{"formula": "(0001) S2ScTl surface", "sg": "P63/mmc", "xc": "DFT (r2SCAN)", "E_surf [J m-2]": 0.17}